Within HSE06 hybrid DFT, a Fe dopant on a Ge site in beta-molybdenum digermanide (1 out of 18) is found to have a density of states within about 0.4 eV of the Fermi level of 0.201 states/eV per atom, a spin polarisation near the Fermi level of 9.48 %, a net spin moment of the cell of 4.889 μB and a largest spin moment on one atom of 3.630 μB.
Within WC, fcc platinum is found to have a density of states within about 0.4 eV of the Fermi level of 1.542 states/eV per atom.
Within DFT-LDA, a Cd dopant on an Al site (site 1 of 3) in LaScAl$_4$ (space group Pmma, No. 51) (1 out of 16) is found to have a density of states within about 0.4 eV of the Fermi level of 0.617 states/eV per atom.
WPt$_2$ (space group C2/m, No. 12) was studied in DFT (PBEsol), where its density of states within about 0.4 eV of the Fermi level equals 0.507 states/eV per atom.
A neutral As antisite on the Ni site in NiZnAs (space group F$\bar{4}$3m, No. 216) (24-atom simulation cell) was studied in DFT (PBEsol), where its density of states within about 0.4 eV of the Fermi level equals 0.353 states/eV per atom.
Within TM, a Cl dopant on a N site in Ba$_3$FeN$_3$ (space group P6$_3$/m, No. 176) (1 out of 12) (remark: doubtful) is found to have a density of states within about 0.4 eV of the Fermi level of 0.306 states/eV per atom, a spin polarisation near the Fermi level of 13.00 %, a net spin moment of the cell of 4.17 μB and a largest spin moment on one atom of 2.030 μB.
An As dopant on a P site (next to 4 Sc, 4 Ti and 1 Zr) in ScZrTi$_2$P$_2$ (space group I4mm, No. 107) (1 out of 10) was studied in r2SCAN+SOC, where its density of states within about 0.4 eV of the Fermi level equals 0.701 states/eV per atom.
Within HLE17, TbFe4Al8 (space group I4/mmm) is found to have a density of states within about 0.4 eV of the Fermi level of 0.658 states/eV per atom, a spin polarisation near the Fermi level of -54.20 % and a largest spin moment on one atom of 5.268 μB.
Within HSE12s, a neutral Ir antisite on the Ga site in Sc$_3$Ir$_2$Ga$_3$ (space group P31m, No. 157) (24-atom simulation cell) is found to have a density of states within about 0.4 eV of the Fermi level of 0.485 states/eV per atom.
MnAu$_7$ (space group C2/m, No. 12) was studied in EV93, where its density of states within about 0.4 eV of the Fermi level equals 0.316 states/eV per atom, its spin polarisation near the Fermi level equals -7.33 % and its largest spin moment on one atom equals 4.064 μB.
Within vdW-DF-cx, Nb3N (space group Pnma) is found to have a density of states within about 0.4 eV of the Fermi level of 0.537 states/eV per atom.
Pd$_2$AgCu$_9$Sn$_4$ (space group Pm, No. 6) was studied in r2SCAN meta-GGA, where its density of states within about 0.4 eV of the Fermi level equals 0.284 states/eV per atom.
Within r2SCAN meta-GGA, Ge substituting for Si (9-fold site) in Sc2ZrNi4Si4 (space group Immm) (25% Ge) is found to have a density of states within about 0.4 eV of the Fermi level of 0.476 states/eV per atom.
V3W (space group Fm-3m) was studied in DFT (PBEsol), where its density of states within about 0.4 eV of the Fermi level equals 1.333 states/eV per atom.
A neutral Ni antisite on the Cr site in ZrCrNi$_4$ (space group F$\bar{4}$3m, No. 216) (24-atom simulation cell) was studied in HSEsol (remark: not the ground state), where its density of states within about 0.4 eV of the Fermi level equals 0.419 states/eV per atom, its spin polarisation near the Fermi level equals -13.72 %, its net spin moment of the cell equals 19.37 μB and its largest spin moment on one atom equals 3.816 μB.
Within HSE06 hybrid DFT, TbCu4In (space group F-43m) is found to have a density of states within about 0.4 eV of the Fermi level of 0.142 states/eV per atom, a spin polarisation near the Fermi level of -6.96 % and a largest spin moment on one atom of 6.052 μB.
A neutral Ni-site vacancy in MgScNi (space group P4/mmm, No. 123) (24-atom simulation cell) was studied in HSE06 hybrid DFT, where its density of states within about 0.4 eV of the Fermi level equals 0.484 states/eV per atom.
Ti2Rh4Ni2B (space group I4/mmm) was studied in rev-vdW-DF2, where its density of states within about 0.4 eV of the Fermi level equals 0.567 states/eV per atom.
Within DFT (PBEsol), a neutral Nb-site vacancy (next to 4 Nb and 4 Ta) in Ta$_3$Nb$_8$ (space group C2/m, No. 12) (33-atom simulation cell) is found to have a density of states within about 0.4 eV of the Fermi level of 1.311 states/eV per atom.
A C dopant on a N site in ScZrN (space group P3m1, No. 156) (1 out of 9) was studied in HSE06 hybrid DFT, where its density of states within about 0.4 eV of the Fermi level equals 0.467 states/eV per atom.
Within HSE06+D3(BJ), a Sn dopant on a vanadium site in NiV$_2$Se$_6$ (space group C2/m, No. 12) (1 out of 6) is found to have a density of states within about 0.4 eV of the Fermi level of 0.197 states/eV per atom.
A neutral Mn-on-Ti antisite in Ti2MnTe6 (space group P-3m1) (36-atom cell) was studied in DFT-LDA, where its density of states within about 0.4 eV of the Fermi level equals 0.574 states/eV per atom, its spin polarisation near the Fermi level equals 13.01 %, its net spin moment of the cell equals 15.34 μB and its largest spin moment on one atom equals 3.708 μB.
Within DFT (PBEsol), NbMoPtAl$_5$ (space group Pmm2, No. 25) is found to have a density of states within about 0.4 eV of the Fermi level of 0.456 states/eV per atom.
KHfBr$_3$ (space group P6$_3$/mmc, No. 194) was studied in r2SCAN meta-GGA, where its density of states within about 0.4 eV of the Fermi level equals 0.378 states/eV per atom.
A neutral Sr antisite on the Sn site (5-fold site) in Sr$_2$Au$_4$AgSn$_3$ (space group P$\bar{4}$m2, No. 115) (30-atom simulation cell) was studied in WC, where its density of states within about 0.4 eV of the Fermi level equals 0.369 states/eV per atom.
A neutral Ga interstitial in ordered In$_{4.5}$Ga$_{0.5}$Sn (space group P4/mmm, No. 123) (24-atom simulation cell) was studied in vdW-DF-cx (remark: doubtful: a label or description may not fit the structure that was computed), where its density of states within about 0.4 eV of the Fermi level equals 0.447 states/eV per atom.
Within BEEF-vdW, a neutral Hf-on-Ta antisite (site 3 of 3) in HfTa3Nb2N6 (space group P3m1) (48-atom cell) is found to have a density of states within about 0.4 eV of the Fermi level of 0.233 states/eV per atom.
Within DFT (PBEsol), a neutral Pt vacancy (next to 12 Pt) in Pt7Sb (space group Fm-3m) (32-atom cell) is found to have a density of states within about 0.4 eV of the Fermi level of 0.981 states/eV per atom.
Within DFT (PBEsol), a neutral Al-on-As antisite (site 1 of 2) in In2Al2NAs3 (space group Amm2) (32-atom cell) is found to have a density of states within about 0.4 eV of the Fermi level of 0.187 states/eV per atom.
A vanadium dopant on a Ti site in L12 titanium trialuminide (space group Pm$\bar{3}$m, No. 221) (1 out of 8) was studied in WC, where its density of states within about 0.4 eV of the Fermi level equals 0.601 states/eV per atom.
A Ge dopant on a Si site in LaRu$_2$Si$_2$N (space group I4/mmm, No. 139) (doped with 25% germanium) was studied in SCAN+rVV10, where its density of states within about 0.4 eV of the Fermi level equals 0.359 states/eV per atom.
Within HSE06 hybrid DFT, a neutral Zn antisite on the Ge site in Ba$_4$Zn$_3$Ge (space group Pmm2, No. 25) (32-atom simulation cell) is found to have a density of states within about 0.4 eV of the Fermi level of 0.737 states/eV per atom.